r2SCAN meta-GGA gives monoclinic KCu3Se2 [C2/m] a ρ_calc of 5.46 g/cm^3, an E_hull (compound itself excluded from the hull) of 23 meV per atom and a cohesive energy of 3.45 eV atom⁻¹. r2SCAN meta-GGA predicts that Ti6Al2O [Fm-3m] has a compression modulus of 143 GPa.